rev-vdW-DF2 run on Sc2Ge2Te5 (P-3m1, No. 164), +2% uniaxial strain along [1-100] finished: average lateral strain = -0.475 %